Computed values

## ReOF4 (C2/c), (20-1) facet, outermost layer F, subsurface OF, from the bulk band edges
DFT-HSE06 results
ionization potential: 8.35 eV

## CdAlAsSe (R3m), (11-20) facet, outermost layer CdAlAsSe, subsurface CdAlAsSe, from the bulk band edges
r2SCAN+rVV10 results
ionization potential: 5.71 eV

## AgHg2BS4 (Pmn2_1), (100) facet, outermost layer S, subsurface Hg, from the bulk band edges
DFT-r2SCAN results
ionization potential: 5.92 eV

## Y3IrO6 (R-3), (14-50) surface, ending in YO2 over YIrO2, from the bulk band edges
DFT-r2SCAN results
ionization potential: 3.57 eV

## C6H3B3F9K3 (P-1), (010) facet, outermost layer F, subsurface KHF, from the bulk band edges
DFT-HSE06 results
ionization potential: 6.88 eV

## PF5 (I4/m), (100) facet, outermost layer half a plane of F, subsurface F, from the bulk band edges
r2SCAN+rVV10 results
ionization potential: 10.55 eV

## FeAl2 (Fddd), (001) facet, outermost layer FeAl2, subsurface FeAl2, from the bulk band edges
DFT-HSE06 results
ionization potential: 4.42 eV

## Ba2BiScO6 (Fm-3m), (100) facet, outermost layer BiScO4, subsurface Ba2O2, from the bulk band edges
DFT-r2SCAN results
ionization potential: 5.84 eV

## BaBAsO5 (P3_121), (10-10) facet, outermost layer O, subsurface O and BaAs, from the bulk band edges
DFT-HSE06 results
ionization potential: 8.15 eV

## Mg14CdZnO16 (Pmmm), (100) surface, ending in Mg6CdZnO8 over Mg8O8, from the bulk band edges
DFT-r2SCAN results
ionization potential: 3.91 eV

## Al2Si2O7 (C2/c), (11-1) facet, outermost layer 2 O, subsurface AlO, from the bulk band edges
DFT-HSE06 results
ionization potential: 9.24 eV

## SrRhF6 (P-1), (10-1) surface, ending in F over F, F and SrRh, from the bulk band edges
DFT-r2SCAN results
ionization potential: 8.08 eV